First-principles data

| Compound | Symmetry | System | Theory | Remark | Lowest antisite pair formation energy [eV] |
|---|---|---|---|---|---|
| Fe<sub>3</sub>NiSi | C2/m, monoclinic | elements: metals | DFT-r2SCAN | - | 0.07 |
| Hg3In2Se6 | C2 | elements: metals | DFT-HSE06 | - | 0.19 |
| marcasite-type RuAs2 | Pnnm | - | DFT-r2SCAN | - | 5.71 |
| RuIn<sub>3</sub> | P4<sub>2</sub>/mnm, tetragonal | - | DFT-r2SCAN | - | 3.97 |
| NdCoAsH | P4/nmm | - | DFT-r2SCAN | another defect is cheaper | 3.87 |
| Sr<sub>5</sub>InAl<sub>5</sub> | P-6m2, hexagonal | - | DFT-r2SCAN | - | 0.51 |
| Sr3Zn2Sb4 | C2/m | - | r2SCAN+rVV10 | another defect is cheaper | 2.04 |
| rhodium diarsenide | P2<sub>1</sub>/c, monoclinic | elements: metals | r2SCAN+rVV10 | - | 4.41 |
| Lu<sub>2</sub>Fe<sub>2</sub>P<sub>2</sub>N | C2/m, monoclinic | - | DFT-r2SCAN | - | 3.09 |
| SrAuAl<sub>4</sub>Ge<sub>2</sub> | R-3m, rhombohedral | - | DFT-r2SCAN | - | 1.89 |
| La3PdSb2 | Pnma | - | DFT-r2SCAN | another defect is cheaper | 1.72 |
| Ti<sub>6</sub>Ge<sub>5</sub> | Ibam, orthorhombic | - | DFT-r2SCAN | - | 3.64 |
| Fe3Ni2N | P4132 | - | DFT-r2SCAN | - | 0.11 |
| FeSi-type TcSi | - | - | DFT-r2SCAN | - | 1.96 |
| SrCaSi | Pnma, orthorhombic | - | DFT-r2SCAN | - | 0.39 |
| Fe<sub>2</sub>Co<sub>2</sub>Al | I4/mmm, tetragonal | elements: metals | DFT-r2SCAN | - | -0.06 |
| Cu2HgIn2S5 | Cm | - | DFT-r2SCAN | - | 0.07 |
| Co<sub>2</sub>NbSi | Fm-3m, cubic | - | DFT-r2SCAN | - | 0.91 |
| GdTiSbO<sub>6</sub> | P312, trigonal | - | DFT-r2SCAN | - | -0.25 |
| Ag<sub>2</sub>GaBS<sub>4</sub> | I-4, tetragonal | - | r2SCAN+rVV10 | - | 0.50 |
| MnNi<sub>4</sub>Ga<sub>3</sub> | R-3m, rhombohedral | - | DFT-r2SCAN | - | 0.04 |
| Nb<sub>3</sub>Sb<sub>2</sub>Te<sub>5</sub> | I-43m, cubic | - | DFT-r2SCAN | - | -0.05 |
| G-phase Cr<sub>6</sub>Ni<sub>16</sub>Si<sub>7</sub> | - | - | DFT-r2SCAN | - | 1.37 |
| Ca<sub>3</sub>Ir<sub>2</sub>Ga<sub>2</sub> | Pbcm, orthorhombic | - | DFT-r2SCAN | - | 0.74 |
| AgHg<sub>2</sub>InTe<sub>4</sub> | I-42m, tetragonal | - | r2SCAN+rVV10 | - | 0.13 |
| FeSbTe | P21/c | - | DFT-r2SCAN | - | 0.04 |
| Pr<sub>2</sub>AlTe | Cmcm, orthorhombic | - | DFT-r2SCAN | - | 0.91 |
| MnSn<sub>3</sub> | P-1, triclinic | - | DFT-r2SCAN | another defect is cheaper | 1.14 |
| quaternary Heusler MnCoNiSn | F-43m | - | DFT-r2SCAN | - | 0.06 |
| ScCoGa<sub>5</sub> | P4/mmm, tetragonal | - | DFT-r2SCAN | - | 2.19 |
| CuV<sub>2</sub>Te<sub>4</sub> | C2/m, monoclinic | elements: metals | r2SCAN+rVV10 | - | 0.38 |
| alpha-germanium monotelluride | R3m, rhombohedral | - | r2SCAN+rVV10 | - | 1.26 |